First-principles data

When the reaction AlCpCl2* → AlCpCl* + Cl* on Al-terminated D023-ZrAl3(110) is calculated with RPBE//rev-vdW-DF2 (remark: this method puts whole depositions too far uphill), the ΔE_rxn (species adsorbed separately) is -0.13 eV.
When the dissociation of Al(N(CH3)2)3Cl* into Al(N(CH3)2)2Cl* and N(CH3)2* on Al-terminated NiAl(100) is calculated with optB88-vdW//rev-vdW-DF2 (remark: this method puts whole depositions too far uphill), the ΔE_rxn (species adsorbed separately) is -0.72 eV.
When CHCHCH(a) → C2H2(a) + CH(a) on the rhodium (100) surface is calculated with rev-vdW-DF2 (remark: not checked against measurements), the ΔE_rxn (species adsorbed separately) is -0.71 eV.
When the etch step (*Si)SiF3 + F(g) → *Si• + SiF4(g) (F• breaking the last Si-Si back bond) on Si(111) capped by a monolayer of H, one on each topmost Si (1.15 nm² slab cell) is calculated with RPBE//r2SCAN+rVV10 (remark: not checked against measurements), the reaction energy ΔE = E(separated products) − E(separated reactants) is -3.88 eV.
We ran optB88-vdW//rev-vdW-DF2 on the splitting of adsorbed Al(CH3)2Cp into adsorbed Al(CH3)2 and adsorbed cyclopentadienyl on Al/Ru-terminated RuAl(110) (remark: this method puts whole depositions too far uphill; an adsorbate's ring lies on the surface, and has nearly left its metal) and found that its ΔE_rxn (species adsorbed separately) is -0.19 eV.
We ran RPBE//rev-vdW-DF2 on the dissociation step Al(C5H7O2)* → Al* + C5H7O2* (C5H7O2 = acetylacetonate) on Pt(111) (acac: acetylacetonate) (remark: this method puts whole depositions too far uphill) and found that its ΔE_rxn (species adsorbed separately) is 3.01 eV.
When the reaction Al(CH3CH(CH2)CH3)3Cl* + NiCl* → Al(CH3CH(CH2)CH3)2Cl* + Ni(CH3CH(CH2)CH3)Cl* on Al-terminated Ni2Al3(10-11) is calculated with r2SCAN+rVV10//rev-vdW-DF2 (remark: this method puts whole depositions too far uphill), the ΔE_rxn (species adsorbed separately) is -0.60 eV.
We ran r2SCAN+rVV10//rev-vdW-DF2 on the reaction Si2H6* → 2 SiH3* on Si-terminated CoSi2(111) precovered with 0.7 iPr-dad per nm² (1.49 nm² cell, iPr-dad: 1,4-diisopropyl-1,4-diazabutadiene) (remark: not checked against measurements) and found that its ΔE_rxn (species adsorbed separately) is -1.96 eV.
When cyclo[CCHCHCHCHCH]* → cyclo[CCCHCHCHCH]* + H* on Ir(100) is calculated with rev-vdW-DF2 (remark: not checked against measurements), the ΔE_rxn (species adsorbed separately) is -0.30 eV.
We ran r2SCAN+rVV10//rev-vdW-DF2 on the reaction AlH(CH3)2* → Al(CH3)2* + H* on Al-terminated Al3Ta(110) precovered with 5.7 I per nm² (1.4 nm² cell) (remark: this method puts whole depositions too far uphill; an adsorbed state may be short-lived) and found that its ΔE_rxn (species adsorbed separately) is -0.43 eV.
We ran r2SCAN+rVV10//rev-vdW-DF2 on HCHO* → CH2* + O* on Ru(0001) with 1.9 chd per nm² (1.59 nm² cell, chd: 1,3-cyclohexadiene) (remark: not checked against measurements) and found that its ΔE_rxn (species adsorbed separately) is -1.29 eV.
When the decomposition of adsorbed CH3Br to adsorbed CH3 and adsorbed Br on silicon-terminated HfSi(210) (indexed with b < c < a) is calculated with RPBE//rev-vdW-DF2 (remark: not checked against measurements), the ΔE_rxn (species adsorbed separately) is -0.98 eV.
When the reaction Ti(CH3CH(CH3)O)4* + H* → Ti(CH3CH(CH3)O)3* + CH3CH(CH3)OH* on Si/Ti-terminated C54-TiSi2(131) (axes a < b < c) is calculated with rev-vdW-DF2 (remark: this method puts whole depositions too far uphill), the ΔE_rxn (species adsorbed separately) is -0.69 eV.
When the reaction Hf(MeCp)(CH3)* → Hf(CH3)* + (MeCp)* on Hf/N-terminated HfN(100) is calculated with r2SCAN+rVV10//rev-vdW-DF2 (remark: this method puts whole depositions too far uphill), the ΔE_rxn (species adsorbed separately) is 1.24 eV.
We ran r2SCAN+rVV10 on the ligand transfer F* + Hhfac → hfac* + HF, which hands hfac to the added Ga atom (originally bonded to 6 F) on GaF3(01-12) with one added GaF3 unit (2.01 nm² cell) (remark: not checked against measurements; a surface atom is also pulled from its site) and found that its ΔE_r from the lowest-energy bound state found to the separated products is 1.51 eV.
We ran rev-vdW-DF2 on cleavage of NiCl2* into NiCl* + Cl* on a δ-Ni2Si(100) slab (cell axes b < a < c) terminated by Ni and pre-covered by 5.7 I per nm² (slab cell with a surface area of 1.05 nm²) (remark: this method puts whole depositions too far uphill; it may split as it lands) and found that its ΔE_rxn (species adsorbed separately) is -0.21 eV.
We ran r2SCAN+rVV10//rev-vdW-DF2 on the reaction CH3CH2OH* → CH3CHOH* + H* on Mo(110) precovered with 1.1 PhMe per nm² (1.75 nm² cell) (remark: not checked against measurements) and found that its ΔE_rxn (species adsorbed separately) is -0.60 eV.
We ran rev-vdW-DF2//r2SCAN+rVV10 on the etch step *OH + *OH → *O + H2O(g) (H2O forming from OH and a neighbouring OH; once the site has reacted with 2 HBr) on pristine monoclinic WO3(001) (1.08 nm² slab cell) (remark: not checked against measurements; the initial surface may have a lower form) and found that its reaction energy to the separated products is 0.50 eV and its energy of reaction to the adsorbed products, desorption energy not included is -0.20 eV.
We ran r2SCAN+rVV10//rev-vdW-DF2 on AlHI* dissociating to AlI* + H* on Al/Cu-terminated η2-CuAl(001) (b < c < a) (remark: this method puts whole depositions too far uphill) and found that its ΔE_rxn (species adsorbed separately) is 0.35 eV.
When the reaction Si-O + CH3OH → Si-OCH3 + H-O of one molecule with one Si-O bond in Si28B6P4O75 glass (a borophosphosilicate with Si, B and P in the atomic proportions 14:3:2) (one site selected for low TS energy, d(Si–O) = 1.63 Å, ∠Si–O–P = 151°, attacked Si with 4 O neighbors, leaving O with 1 P and 1 Si) is calculated with r2SCAN on r2SCAN+rVV10 geometries (remark: the same calculation in r2SCAN+rVV10 missed its lab check on reaction energies; the glass is a bond-switching model), the energy of the product minus that of the free molecule plus the empty glass is -0.21 eV.
When the reaction Cu(P(CH3)3)(Cp)* → Cu(Cp)* + P(CH3)3* on Cu(111) is calculated with optB88-vdW//rev-vdW-DF2 (remark: this method puts whole depositions too far uphill), the ΔE_rxn (species adsorbed separately) is -0.25 eV.
When WF6* + SiH3* → WF5* + SiH3F* on W(110) is calculated with optB88-vdW//rev-vdW-DF2 (remark: this method puts whole depositions too far uphill; an adsorbed state has a lower form, perhaps behind a barrier), the ΔE_rxn (species adsorbed separately) is -2.11 eV.
When the dissociation of adsorbed SiH3Cl into adsorbed SiH2Cl and H on CO-precovered Co/Si-terminated CoSi(100) (3.4 CO/nm²) (slab cell with a surface area of 1.17 nm²) is calculated with optB88-vdW//rev-vdW-DF2 (remark: not checked against measurements; it may split as it lands), the ΔE_rxn (species adsorbed separately) is 0.02 eV.
We ran r2SCAN+rVV10 on the reaction As-As + HCl → As-Cl + H-As of one molecule with one As-As bond in amorphous As2Se3 (at one 2.53 Å bond picked for a low product, with the attacked As bonded to 2 Se and 1 As, and the leaving As to 1 Se and 2 As at angles of 85° and 95° to the bond) (remark: this method missed its lab check on reaction energies; a learned potential made the glass) and found that its energy of the product minus that of the free molecule plus the empty glass is -0.10 eV.
We ran RPBE//rev-vdW-DF2 on AlH(CH3)I* → AlHI* + CH3* on the Al/Cu-terminated θ-CuAl2(101) surface (remark: this method puts whole depositions too far uphill) and found that its ΔE_rxn (species adsorbed separately) is 0.15 eV.
We ran RPBE//r2SCAN+rVV10 on the reaction O-H* + O-GaMe2* → (O)2GaMe* + CH4 (later ligand exchange; following O-H* + GaMe3 → O-GaMe2* + CH4; the grafted Ga is bonded to one O and one OH of the surface) on hydroxylated bixbyite In2O3(111), with 3.4 bridging OH per nm² (1.78 nm² cell) (remark: not checked against measurements) and found that its ΔE_rxn (separated products, best site found) is -0.08 eV.
We ran optB88-vdW//rev-vdW-DF2 on SiHI2(ads) → SiI2(ads) + H(ads) on Ti5Si3(0001) with mixed Si/Ti termination (remark: not checked against measurements; the program warned about an electronic state) and found that its ΔE_rxn (species adsorbed separately) is -0.93 eV.
When the reaction I* + H* → HI(g) (recombinative desorption) at an adatom and the nearest rest atom (Si-I and Ge-H) on Si(111)-2×2 with adatoms, otherwise clean (in-plane supercell area 1.54 nm²) is calculated with RPBE//r2SCAN+rVV10 (remark: not checked against measurements), the reaction energy to the separated products is 1.76 eV.
When the reaction O-H* + O-Al(OMe)2* → (O)2Al(OMe)* + MeOH (later ligand exchange; following O-H* + Al(OMe)3 → O-Al(OMe)2* + MeOH; the grafted Al is bonded to one O and one OH of the surface) on OH-functionalized amorphous SiO2 (4.1 groups/nm²) (A_cell = 1.45 nm²) is calculated with r2SCAN+rVV10 (remark: not checked against measurements; one patch of a glass that a learned potential made), the reaction energy to the separated products is 1.65 eV, the reaction energy to separated products at the most favourable site found is 1.34 eV, the E_adsorbed products − E_reactants, before desorption is -0.12 eV and the desorption energy of the gas-phase product is 1.78 eV.
We ran RPBE//rev-vdW-DF2 on the dissociation step Mo(NH3)(CO)5(ad) → Mo(CO)5(ad) + NH3(ad) on β-Mo2N(001) with mixed Mo/N termination (remark: this method puts whole depositions too far uphill; the program warned about an electronic state) and found that its ΔE_rxn (species adsorbed separately) is -0.91 eV.
We ran RPBE//r2SCAN+rVV10 on the etch step (*Ge)2(*GeBr)GeBr + F(g) → (*Ge)2GeBrF + *GeBr• (F• breaking the Ge-Ge dimer bond) on mono-Br-terminated Ge(100)-(2×1) (one Br bonded to each dimer atom) (1.28 nm² slab cell) (remark: not checked against measurements) and found that its reaction energy from the separated reactants to the product is -2.28 eV and its reaction energy from the separated reactants to the product, at the best site found is -2.79 eV.
We ran HSE06-D3(BJ)//r2SCAN+rVV10 on the ligand transfer F* + SnCl4 → Cl* + SnFCl3, which hands Cl to a top Mg atom (originally bonded to 5 F) on MgF2(110) slab (1.58 nm² slab cell) (remark: not checked against measurements; the product has a lower form) and found that its reaction energy ΔE = E(separated products) − E(separated reactants) is 1.48 eV and its product desorption energy is 2.37 eV.